compound; space group; experiment; method; remark; result
Sc4IrGa12; Im-3m; -; r2SCAN meta-GGA; -; "L* 80; a* 0.00; CIELAB yellow-blue coordinate b* 5; CIE 1976 a,b chroma 5"
Sm2TmIn3Se6; C2/m; -; r²SCAN+rVV10 shifted to the HSE06 gap; 4f levels left out; "computed E_onset − E_g 1.01 eV; E_onset (direct absorption, α = 10/μm) 2.81 eV; α_direct at λ = 589 nm 1.5 per μm; maximum theoretical PV efficiency for a 0.5-micrometer-thick absorber (direct absorption only) 9.0 %"
Gd2CI; P63/mmc, #194; -; r2SCAN meta-GGA; -; "single-crystal elastic constant C11 136 GPa; single-crystal elastic constant C12 37.5 GPa; single-crystal elastic constant C13 34.6 GPa; single-crystal elastic constant C33 116 GPa; single-crystal elastic constant C44 40.8 GPa"
yttrium sulfide (Y2S3); P21/m, #11; Y2S3 (monoclinic, P21/m): density = 3.91 g/cm³; r2SCAN meta-GGA; -; "energy above the convex hull 16 meV/atom; cohesive energy 5.81 eV per atom; theoretical density 3.91 g/cm3"
BaSrMo2O8; I-4m2, #119; -; r2SCAN meta-GGA; -; "first-order pressure coefficient of the electronic gap -9.4 meV/GPa; computed slope of E_g versus the natural logarithm of volume 0.56 eV; computed hydrostatic deformation potential of the lowest direct gap (dE/d ln V) -0.08 eV; hydrostatic bulk modulus 59.7 GPa"
RbYSnCl6; P312, #149; -; r²SCAN+rVV10; -; "occupation n_3p per Cl atom 5.5; occupied Cl 3p band centre relative to the VBM -2.41 eV"
Y3Mg3CuAgGa; P-6; -; r2SCAN meta-GGA; -; "occupation n_4s per Ga atom 1.3; centroid of the occupied Ga 4s PDOS (E_F = 0) -6.21 eV; occupation n_4p per Ga atom 3.1; centroid of the occupied Ga 4p PDOS (E_F = 0) -1.58 eV"
SrNi2Ga5; Immm, #71; -; r2SCAN meta-GGA; -; volume per atom 17.2 Å^3/atom